TiB (space group Pnma), averaged over orientations, single crystal with fully diffuse surfaces
functional: r2SCAN + a Boltzmann size-effect model
remark: not checked against measurements; its bulk resistivity comes from a calculation that missed its lab check
square-wire resistivity at 295 K (5 nm wide): 46.3 μΩ cm
square-wire resistivity at 295 K (10 nm wide): 32.3 μΩ cm
square-wire resistivity at 295 K (20 nm wide): 25.3 μΩ cm
square-wire resistivity at 295 K (50 nm wide): 21.4 μΩ cm

β-PdZn (space group P4/mmm), J ∥ [1-10] on (111), single crystal, Fuchs-Sondheimer-type diffuse surfaces with p = 0
functional: r2SCAN + a Boltzmann size-effect model
remark: not checked against measurements; its bulk resistivity comes from a calculation that missed its lab check
square-wire resistivity at 295 K (5 nm wide): 39.0 μΩ cm
square-wire resistivity at 295 K (10 nm wide): 21.8 μΩ cm
square-wire resistivity at 295 K (20 nm wide): 13.1 μΩ cm

cubic MgIn3 (space group Pm-3m), J ∥ [001] on (110), single crystal, Fuchs-Sondheimer-type diffuse surfaces with p = 0
functional: r2SCAN + a Boltzmann size-effect model
remark: not checked against measurements; its bulk resistivity comes from a calculation that missed its lab check
square-wire resistivity at 295 K (5 nm wide): 27.5 μΩ cm
square-wire resistivity at 295 K (10 nm wide): 17.6 μΩ cm
square-wire resistivity at 295 K (20 nm wide): 12.6 μΩ cm

LuSi (space group Cmcm), (010) top surface, current in that plane and perpendicular to [001], single crystal with fully diffuse surfaces
functional: r2SCAN + a Boltzmann size-effect model
remark: not checked against measurements; its bulk resistivity comes from a calculation that missed its lab check
square-wire resistivity at 295 K (5 nm wide): 168 μΩ cm
square-wire resistivity at 295 K (10 nm wide): 108 μΩ cm
square-wire resistivity at 295 K (20 nm wide): 79.0 μΩ cm

orthorhombic ScGe2 (space group Cmcm), J ∥ [001] on (110), single crystal, Fuchs-Sondheimer-type diffuse surfaces with p = 0
functional: r2SCAN + a Boltzmann size-effect model
remark: not checked against measurements; its bulk resistivity comes from a calculation that missed its lab check
square-wire resistivity at 295 K (5 nm wide): 31.3 μΩ cm
square-wire resistivity at 295 K (10 nm wide): 21.9 μΩ cm
square-wire resistivity at 295 K (20 nm wide): 17.4 μΩ cm

V3B4 (space group Immm), (100) top surface, current along [010], single crystal with fully diffuse surfaces
functional: r2SCAN + a Boltzmann size-effect model
remark: not checked against measurements; its bulk resistivity comes from a calculation that missed its lab check
square-wire resistivity at 295 K (5 nm wide): 32.3 μΩ cm
square-wire resistivity at 295 K (10 nm wide): 21.7 μΩ cm
square-wire resistivity at 295 K (20 nm wide): 16.2 μΩ cm

orthorhombic ZrIr (space group Cmcm), J ∥ [100] on (010), single crystal, Fuchs-Sondheimer-type diffuse surfaces with p = 0
functional: r2SCAN + a Boltzmann size-effect model
remark: not checked against measurements; its bulk resistivity comes from a calculation that missed its lab check
square-wire resistivity at 295 K (5 nm wide): 14.3 μΩ cm
square-wire resistivity at 295 K (10 nm wide): 11.1 μΩ cm
square-wire resistivity at 295 K (20 nm wide): 9.32 μΩ cm

hexagonal LuNi4B (space group P6/mmm), Fuchs–Sondheimer p = 0, no grain-boundary scattering, averaged over orientations
functional: r2SCAN + SOC + a Boltzmann size-effect model
remark: not checked against measurements; its bulk resistivity comes from a calculation that missed its lab check
square-wire resistivity at 295 K (5 nm wide): 60.7 μΩ cm
square-wire resistivity at 295 K (10 nm wide): 41.0 μΩ cm
square-wire resistivity at 295 K (20 nm wide): 31.0 μΩ cm
square-wire resistivity at 295 K (50 nm wide): 25.2 μΩ cm

D023 Al3Zr (space group I4/mmm), (101) top surface, current in that plane and perpendicular to [010], single crystal with fully diffuse surfaces, D023 structure
functional: r2SCAN + a Boltzmann size-effect model
remark: not checked against measurements; its bulk resistivity comes from a calculation that missed its lab check
square-wire resistivity at 295 K (5 nm wide): 90.2 μΩ cm
square-wire resistivity at 295 K (10 nm wide): 52.7 μΩ cm
square-wire resistivity at 295 K (20 nm wide): 33.6 μΩ cm

hexagonal close-packed Re, (10-11)-oriented single crystal, current in the (10-11) plane at 90° to [-12-10], completely diffuse boundary scattering at the surfaces
functional: PBEsol + a Boltzmann size-effect model
remark: not checked against measurements; the lattice has imaginary phonons at 295 K in one or more functionals
square-wire resistivity at 295 K (5 nm wide): 20.4 μΩ cm
square-wire resistivity at 295 K (10 nm wide): 15.4 μΩ cm
square-wire resistivity at 295 K (20 nm wide): 12.9 μΩ cm

tetragonal YCo2B2 (space group I4/mmm), J ∥ [1-10] on (111), single crystal, Fuchs-Sondheimer-type diffuse surfaces with p = 0
functional: r2SCAN + a Boltzmann size-effect model
remark: not checked against measurements; its bulk resistivity comes from a calculation that missed its lab check
square-wire resistivity at 295 K (5 nm wide): 56.5 μΩ cm
square-wire resistivity at 295 K (10 nm wide): 35.4 μΩ cm
square-wire resistivity at 295 K (20 nm wide): 24.6 μΩ cm

hcp Ru, (11-20)-oriented single crystal, current in the (11-20) plane at 90° to [0001], completely diffuse boundary scattering at the surfaces
functional: r2SCAN + a Boltzmann size-effect model
remark: not checked against measurements
square-wire resistivity at 295 K (5 nm wide): 17.2 μΩ cm
square-wire resistivity at 295 K (10 nm wide): 12.0 μΩ cm
square-wire resistivity at 295 K (20 nm wide): 9.38 μΩ cm

L21 ScNi2Ga, Fuchs–Sondheimer p = 0, no grain-boundary scattering, averaged over orientations
functional: r2SCAN + a Boltzmann size-effect model
remark: not checked against measurements; its bulk resistivity comes from a calculation that missed its lab check
square-wire resistivity at 295 K (5 nm wide): 40.5 μΩ cm
square-wire resistivity at 295 K (10 nm wide): 30.7 μΩ cm
square-wire resistivity at 295 K (20 nm wide): 26.0 μΩ cm
square-wire resistivity at 295 K (50 nm wide): 23.3 μΩ cm

hcp Ca (space group P63/mmc), (0001) top surface, current along [11-20], single crystal with fully diffuse surfaces
functional: r2SCAN + a Boltzmann size-effect model
remark: not checked against measurements
square-wire resistivity at 295 K (5 nm wide): 44.3 μΩ cm
square-wire resistivity at 295 K (10 nm wide): 26.7 μΩ cm
square-wire resistivity at 295 K (20 nm wide): 17.7 μΩ cm

cubic PtIn2 (space group Fm-3m), (111)-oriented single crystal, current in the (111) plane at 90° to [10-1], completely diffuse boundary scattering at the surfaces
functional: r2SCAN + a Boltzmann size-effect model
remark: not checked against measurements; its bulk resistivity comes from a calculation that missed its lab check
square-wire resistivity at 295 K (5 nm wide): 23.6 μΩ cm
square-wire resistivity at 295 K (10 nm wide): 14.5 μΩ cm
square-wire resistivity at 295 K (20 nm wide): 9.97 μΩ cm

nickeline (NiAs) (space group P63/mmc), (10-11) top surface, current in that plane and perpendicular to [-12-10], single crystal with fully diffuse surfaces
functional: r2SCAN + a Boltzmann size-effect model
remark: not checked against measurements; its bulk resistivity comes from a calculation that missed its lab check; the lattice has imaginary phonons at 295 K in one or more functionals
square-wire resistivity at 295 K (5 nm wide): 30.7 μΩ cm
square-wire resistivity at 295 K (10 nm wide): 22.1 μΩ cm
square-wire resistivity at 295 K (20 nm wide): 17.9 μΩ cm